Formula; Case; Theory; Remark; Spacing between the facing atomic planes of layers 1 and 2 (from the bottom) [Å]; Spacing between the facing atomic planes of layers 2 and 3 (from the bottom) [Å]; Spacing between the facing atomic planes of layers 3 and 4 (from the bottom) [Å]; Spacing between the facing atomic planes of layers 4 and 5 (from the bottom) [Å]; Spacing between the facing atomic planes of layers 5 and 6 (from the bottom) [Å]
WS2 multilayer of 6 layers stacked AbA CaC AbA BcB CaC AbA; anion positions in capital letters, lowest atomic plane first; r²SCAN+rVV10; -; 3.132; 3.121; 3.118; 3.120; 3.132
6-layer stack of BN in Ab Bc Ab Bc Ca Ab stacking; anion positions in capital letters, lowest atomic plane first; optB86b-vdW; not checked against measurements; 3.258; 3.246; 3.246; 3.250; 3.258
WSe2 multilayer of 6 layers stacked AbA CaC AbA BcB AbA BcB; anion positions in capital letters, lowest atomic plane first; optB86b-vdW; "not checked against measurements; sensitive to the choice of valence shells"; 3.198; 3.198; 3.197; 3.197; 3.198